Calculated properties

crystal, symmetry, case, theory, remark, result
ZrPd5Zn4(101) slab, P4/mmm, 11.8 Å slab, r²SCAN, doubtful, density of states within about 0.2 eV of the Fermi energy 0.439 states/eV per atom
Na2LiMoO3F3, R3, -, r²SCAN, -, formation energy from the elements -2.69 eV per atom
FeSi2, Cmce, "point defect Pb_Fe (site 1 of 2), on 1 of 8 sublattice sites", HSE06, doubtful: it includes the strain energy of another functional's geometry, substitution energy E_sub 6.93 eV
CsIrS2, P63/mmc, "point defect Cu_i^{0}, pure-element reservoirs, 32-atom supercell", AM05, doubtful: it includes the strain energy of another functional's geometry, energy of formation 2.77 eV